rhombohedral CeN$_{2}$Sr (space group R-3m); r²SCAN+rVV10, without spin-orbit coupling, over all directions; average electron effective mass 6.26 m_e
cubic ordered Cd$_{0.125}$Zn$_{0.875}$Se (space group F-43m); r2SCAN; average electron effective mass 0.13 m_e
hexagonal N$_{7}$Si$_{4}$SrY (space group P6$_{3}$mc); HSE06 with spin-orbit coupling where it matters, over all directions; average electron effective mass 0.49 m_e
monoclinic CGa$_{3}$N$_{3}$Si (space group Pm); HSE06 with spin-orbit coupling where it matters, over all directions; average electron effective mass 0.27 m_e
In4SeS5 (space group Pmmn); r²SCAN+rVV10, without spin-orbit coupling, over all directions; average electron effective mass 0.15 m_e
Ba3MgSb2O9 (space group P63/mmc); HSE06 with spin-orbit coupling where it matters, over all directions; average electron effective mass 0.40 m_e
orthorhombic AlIn$_{2}$N$_{3}$ (space group Cmc2$_{1}$); r²SCAN, without spin-orbit coupling, over all directions; average electron effective mass 0.16 m_e
monoclinic strontium monoaluminate (space group P2$_{1}$); HSE06 with spin-orbit coupling where it matters, over all directions; average electron effective mass 0.43 m_e
hexagonal Mg$_{2}$O$_{8}$Sn$_{3}$ (space group P6$_{3}$mc); HSE06 with spin-orbit coupling where it matters, over all directions; average electron effective mass 0.32 m_e
LiNbO3-type ZnTiO3 (space group R3c); HSE06 with spin-orbit coupling where it matters, over all directions; average electron effective mass 2.51 m_e
monoclinic BiS$_{6}$Sc$_{3}$ (space group C2/c); r²SCAN+rVV10; average electron effective mass 0.89 m_e
cubic La$_{3}$O$_{6}$Y (space group Ia-3); HSE06 with spin-orbit coupling where it matters, over all directions; average electron effective mass 0.63 m_e